DFT results

Hf3N6VZr2 (P4mm), neutral hafnium-site vacancy (v(Hf)) (site 3 of 3), 48-atom supercell, referenced to the pure elements by r2SCAN+rVV10 (remark: not the ground state; doubtful: it includes the strain energy of another functional's geometry) → formation energy E_f 4.0 eV
BaCaIr2N2 (P-4m2), neutral native nitrogen interstitial (N(i)), 24-atom supercell, referenced to the pure elements by DFT (LDA) (remark: doubtful: it includes the strain energy of another functional's geometry) → formation energy E_f 0.0 eV
La2LiO6Re (P21/c), neutral oxygen-site vacancy (V(O)) (site 2 of 3), 40-atom supercell, referenced to the pure elements by MS0 (remark: doubtful: it includes the strain energy of another functional's geometry) → formation energy E_f 5.3 eV
CuMn2Se4 (Fd-3m), neutral selenium antisite on the copper site (Se(Cu)), 28-atom supercell, referenced to the pure elements by PET-OMat-S (machine-learned potential) → formation energy E_f 1.7 eV
AsFr2P2 (Fmmm), neutral phosphorus antisite on the arsenic site (P(As)), 30-atom supercell, referenced to the pure elements by DFT-r2SCAN → formation energy E_f -0.1 eV
SSb4Te2 (R-3m), neutral antimony antisite on the tellurium site (Sb(Te)), 28-atom supercell, referenced to the pure elements by PET-MAD-S 1.6+D3(BJ) (machine-learned potential) → formation energy E_f 0.3 eV
In3Ti (I4/mmm), neutral carbon interstitial defect (C(i)), 36-atom simulation cell, Ti-rich chemical potentials by SevenNet-l3i5 (machine-learned potential) → formation energy E_f 1.0 eV
Al5Mn (P21/m), neutral native aluminum interstitial (Al(i)), 36-atom simulation cell, Al-rich chemical potentials by DFT-HSE06 (remark: doubtful: it includes the strain energy of another functional's geometry) → formation energy E_f 1.5 eV
C3HfNbV (P3m1), neutral hafnium-site vacancy (v(Hf)), 24-atom supercell, referenced to the pure elements by optPBE-vdW (remark: doubtful: it includes the strain energy of another functional's geometry) → formation energy E_f 6.3 eV
Au2Zn2Al (P2/c), neutral Al-on-Zn antisite (12-fold site), 30-atom cell, from the pure elements by DFT-HSE06 (remark: doubtful: it includes the strain energy of another functional's geometry) → formation energy E_f -0.4 eV
BaSr (P63/mmc), neutral nitrogen interstitial defect (N(i)), 36-atom simulation cell, Ba-rich chemical potentials by PET-OMAD-S (machine-learned potential) → formation energy E_f -1.4 eV
O12ReSc6 (R-3), neutral oxygen-site vacancy (V(O)) (4-fold site), 38-atom supercell, referenced to the pure elements by DFT-PBEsol → formation energy E_f 4.3 eV